Computed values

When a surface O atom (bonded to Si, and to Hf of the adsorbate; 0.3 Å below the adsorbate-free surface's top heavy atom) beside the adsorbed product of the step O-Hf(NEtMe)3* + Me2NNH2 → O-Hf(NEtMe)2(NHNMe2)* + HNEtMe (earlier: Hf(NEtMe)4 binds at O-H and loses NEtMe as HNEtMe) on α-cristobalite SiO2(101) with 4.9 single silanols per nm² (coverage 0.61 per nm²) is calculated with PBEsol ΔSCF on r²SCAN+rVV10 geometries (remark: its lab check passed, but had no case like this; the product may have lower forms), the O 1s BE (vs. E_vac of the adsorbate-free surface, one-point calibration to experiment) is 536.20 eV and the O 1s core-level shift with respect to the substrate line is -1.74 eV.
When a surface O atom (bonded to 2 Zr, and to W of the adsorbate; 0.1 Å above the adsorbate-free surface's top heavy atom) beside reacted WF6 (split into F5W (on O and Zr) and F (on Zr)) on pristine monoclinic ZrO₂(1̄11) (surface coverage 0.75 nm⁻²) is calculated with r²SCAN ΔSCF on r²SCAN+rVV10 geometries (remark: its lab check passed, but had no case like this; other products may be lower), the O 1s BE (vs. E_vac of the adsorbate-free surface, one-point calibration to experiment) is 535.59 eV, the O 1s core-level shift with respect to the substrate line is 0.44 eV, the initial-state contribution to the O 1s core-level shift relative to the substrate peak is 0.21 eV and the final-state (screening) contribution to the O 1s binding energy shift from the substrate line is 0.23 eV.
We ran PBEsol ΔSCF on r²SCAN+rVV10 geometries on a surface O atom (bonded to 2 Hf, and to Ru of the adsorbate; 0.7 Å below the adsorbate-free surface's top heavy atom) beside the adsorbed product of the step O-H* + Ru(EtCp)(dmpd) → O-Ru(EtCp)* + Hdmpd (dmpd = 2,4-dimethylpentadienyl) on hydroxylated monoclinic HfO2(-111), with 2.3 terminal OH and 2.3 bridging OH per nm² (coverage 0.76 per nm²) (remark: its lab check passed, but had no case like this; the product may have lower forms) and found that its O 1s BE (vs. E_vac of the adsorbate-free surface, one-point calibration to experiment) is 534.65 eV and its O 1s core-level shift with respect to the substrate line is -0.69 eV.
We ran PBEsol ΔSCF on r²SCAN+rVV10 geometries on an O atom (bonded to W) of gaseous tetrachlorooxotungsten (WOCl4) (single molecule in vacuum) (remark: its lab check passed, but lacked some of these elements) and found that its O 1s BE (vs. E_vac, one-point calibration to experiment) is 538.87 eV and its O 1s CLS relative to O coordinated to 2 H in an isolated H₂O molecule is -1.03 eV.
When an O atom (in C6H15O3Si; bonded to C and Si) of the adsorbed product of the step O-H* + Si(OEt)4 → O-Si(OEt)3* + EtOH on amorphous InGaZnO₄ with 6.9 OH groups/nm² (surface coverage 0.86 nm⁻²) is calculated with PBEsol ΔSCF on r²SCAN+rVV10 geometries (remark: its lab check passed, but had no case like this; one small patch, and a learned potential made the glass; the surface is metastable, as it has a lower form; the product may have lower forms), the O 1s BE (vs. E_vac of the adsorbate-free surface, one-point calibration to experiment) is 536.86 eV and the O 1s core-level shift with respect to the substrate line is 2.22 eV.
We ran HSE06 ΔSCF on r²SCAN+rVV10 geometries on an O atom (in OH; bonded to H, and to C of the surface) of reacted atomic O (turned into OH (with H from the slab, on C)) on C-terminated (0001̄) surface of 4H-SiC with one hydrogen atom adsorbed on each terminal C (surface coverage 1.02 nm⁻²) (remark: other products may be lower) and found that its O 1s BE (vs. E_vac of the adsorbate-free surface, one-point calibration to experiment) is 536.02 eV.
When a surface O atom (bonded to H and 2 Zn; accepting an H bond from O; 0.2 Å above the adsorbate-free surface's top heavy atom; one of 2 alike) beside reacted InMe3 (split into C2H6In (on O) and CH3 (on Zn)) on hydroxylated wurtzite ZnO(0001) with a bridging OH density of 5.6 × 10¹⁴ cm⁻² (surface coverage 0.92 nm⁻²) is calculated with r²SCAN ΔSCF on r²SCAN+rVV10 geometries (remark: its lab check passed, but had no case like this; the slab has an unscreened polarization field; the slab's own field lowers the top's lines by roughly 0.2 eV against the substrate's; other products may be lower), the O 1s BE (vs. E_vac of the adsorbate-free surface, one-point calibration to experiment) is 534.53 eV, the O 1s core-level shift with respect to the substrate line is 1.25 eV and the initial-state contribution to the O 1s core-level shift relative to the substrate peak is 0.22 eV.
When an O atom (bonded to C and Al; accepting 2 H bonds from N) of intact adsorbed AlMe2(OiPr) on amorphous Si3N4 with 4.3 NH2 and 4.3 NH per nm² (coverage 0.86 per nm²) is calculated with r²SCAN ΔSCF on r²SCAN+rVV10 geometries (remark: its lab check passed, but had no case like this; one small patch, and a learned potential made the glass; the surface is metastable, as it has a lower form), the O 1s BE (vs. E_vac of the adsorbate-free surface, one-point calibration to experiment) is 534.72 eV.